crystal; space group; functional; remark; directionally averaged hole effective mass (harmonic mean) [mₑ]
CdMg4S4Se; I-4m2; r²SCAN; doubtful; 0.664